Simulation summary

At the r²SCAN+rVV10 level, one Ta atom adsorbed on the Cu(111) slab with an applied equibiaxial tensile strain of 3% (remark: not checked against measurements) shows a hopping diffusion barrier in the easiest direction of 0.051 eV.

According to rev-vdW-DF2, a single Ge atom adsorbed on Ru(0001) with a monolayer of H in the fcc hollow sites (remark: the same calculation in r2SCAN+rVV10 missed its lab check on barriers) has a hopping diffusion barrier in the easiest direction of 0.872 eV.